Calculated properties

compound & space group & system & method & remark & result \\
\hline
N1 S1 Sc2 & P63/mmc & - & PET-OMat-S (machine-learned potential) & - & lowest optical phonon at the zone centre (negative if imaginary) 124.1 cm⁻¹ \\
Ca1 Sc1 Zn4 & Pmmm & +2% biaxial strain in the (001) plane, other dimensions held & DFT-PBEsol & - & lowest optical phonon at the zone centre (negative if imaginary) 84.69 cm⁻¹ \\
Al3 Co2 Nb3 & P-62m & on the lattice of Nb3Co2In3 & PET-OMat-S (machine-learned potential) & - & lowest optical phonon at the zone centre (negative if imaginary) 82.40 cm⁻¹ \\
Cu1 Ga1 Mg2 Se4 & I-42m & +1.6% uniaxial strain along [110] & DFT-PBEsol & - & lowest optical phonon at the zone centre (negative if imaginary) 61.94 cm⁻¹ \\
tetragonal tungstia & P4/ncc & +1.5% uniaxial strain along [110] & DFT-HSE06 & - & lowest optical phonon at the zone centre (negative if imaginary) -236.4 cm⁻¹ \\
Al4 Bi4 Ga1 In1 P2 & Cm & - & rev-vdW-DF2 & doubtful: the pseudopotential, basis or grid may have caused an error & lowest optical phonon at the zone centre (negative if imaginary) -31.38 cm⁻¹ \\
La6 S1 Sb3 Se2 & C2/m & -1.5% uniaxial strain along [010] & CHGNet 0.3.0 (machine-learned potential) & - & lowest optical phonon at the zone centre (negative if imaginary) 33.80 cm⁻¹ \\
Sc3In2AgSe8 & R3m & - & DFT-PBEsol & - & lowest optical phonon at the zone centre (negative if imaginary) 40.19 cm⁻¹ \\
YSc2InN4 & P4/mmm & +2% biaxial strain in the (001) plane, other dimensions held & MACE-MPA-0 (machine-learned potential) & - & lowest optical phonon at the zone centre (negative if imaginary) -128.3 cm⁻¹ \\
Co1 Ge4 Hf2 Ti1 V4 & Amm2 & at 15 GPa & DFT-PBEsol & - & lowest optical phonon at the zone centre (negative if imaginary) -63.43 cm⁻¹ \\
Pt2 Ta1 & Cmcm & -0.75% uniaxial strain along [100] & DFT-HSE06 & - & lowest optical phonon at the zone centre (negative if imaginary) -31.19 cm⁻¹ \\
MgBe5S2Te4 & P3m1 & +3% uniaxial strain along [0001], other dimensions held & DFT-HSE06 & - & lowest optical phonon at the zone centre (negative if imaginary) 35.20 cm⁻¹ \\
TaVPt6 & Cmmm & - & DFT-PBEsol & - & lowest optical phonon at the zone centre (negative if imaginary) 60.45 cm⁻¹ \\
F1 N1 Pb1 Sn1 Sr6 & F-43m & - & SevenNet-0+D3(BJ) (machine-learned potential) & - & lowest optical phonon at the zone centre (negative if imaginary) 16.71 cm⁻¹ \\
Mg5SSe3Te & R3m & - & DFT-PBEsol & - & lowest optical phonon at the zone centre (negative if imaginary) 28.29 cm⁻¹ \\
Cd1 Hg3 Te4 & I-42m & - & DFT (LDA) & - & lowest optical phonon at the zone centre (negative if imaginary) 21.37 cm⁻¹ \\
Ba2 O4 Ta1 & I4/mmm & at 2 GPa & DFT-HSE06 & - & lowest optical phonon at the zone centre (negative if imaginary) 89.26 cm⁻¹ \\
L12 Pt3Sn & Pm-3m & - & rVV10 & - & lowest optical phonon at the zone centre (negative if imaginary) 78.43 cm⁻¹ \\
Ag1 Cu4 Pt4 Ti1 & Pmmm & -4.5% biaxial strain in the (100) plane & CHGNet 0.3.0 (machine-learned potential) & - & lowest optical phonon at the zone centre (negative if imaginary) 27.25 cm⁻¹ \\
At1 H4 N1 & Imm2 & - & r²SCAN+D3(BJ)-ATM & - & lowest optical phonon at the zone centre (negative if imaginary) -111.9 cm⁻¹; mean electronic relative permittivity 3.147; long-wavelength refractive index (mean over directions) 1.774 \\
VCu5 & Cmmm & - & MACE-MPA-0 (machine-learned potential) & not the ground state & lowest optical phonon at the zone centre (negative if imaginary) 136.5 cm⁻¹ \\
Mg2LaCdP3 & P63/mmc & on the lattice of Mg2LaZnP3 & DFT-HSE06 & - & lowest optical phonon at the zone centre (negative if imaginary) -36.20 cm⁻¹ \\
NaLiBe2Sb2 & P-3m1 & +1.2% uniaxial strain along [11-20] & DFT-PBEsol & - & lowest optical phonon at the zone centre (negative if imaginary) 49.99 cm⁻¹ \\
Cu4 Ti3 & I4/mmm & -0.5% uniaxial strain along [001] & DFT-PBEsol & - & lowest optical phonon at the zone centre (negative if imaginary) 116.2 cm⁻¹ \\
Cu4Sn & I4/m & +1.6% biaxial strain in the (001) plane & DFT-r2SCAN & - & lowest optical phonon at the zone centre (negative if imaginary) 98.93 cm⁻¹ \\
CdI2-type germanium(II) iodide & - & +1.5% biaxial strain in the (0001) plane & DFT (LDA) & - & lowest optical phonon at the zone centre (negative if imaginary) 81.24 cm⁻¹ \\
Cs2 Lu1 S4 Y1 & P-3m1 & on the lattice of Cs2LaLuS4 & DFT-r2SCAN & - & lowest optical phonon at the zone centre (negative if imaginary) 35.04 cm⁻¹; mean electronic relative permittivity 4.488; long-wavelength refractive index (mean over directions) 2.118; birefringence (extraordinary less ordinary index) -0.139 \\
Al4 Mg1 Sr1 & P6/mmm & -1% uniaxial strain along [11-20] & PET-MAD-S 1.6 (machine-learned potential) & - & lowest optical phonon at the zone centre (negative if imaginary) 100.4 cm⁻¹ \\
Al2 As3 Ga3 P2 & Cm & - & DFT-HSE06 & - & lowest optical phonon at the zone centre (negative if imaginary) 74.76 cm⁻¹ \\
Pd3 Se5 Te1 & R3 & - & rVV10 & - & lowest optical phonon at the zone centre (negative if imaginary) 88.00 cm⁻¹ \\
Ca2 Pd1 Zn2 & Immm & - & HISS & - & lowest optical phonon at the zone centre (negative if imaginary) 76.24 cm⁻¹ \\
Al1 Bi1 O3 & R-3 & - & r²SCAN+D3(BJ) & - & lowest optical phonon at the zone centre (negative if imaginary) 111.1 cm⁻¹ \\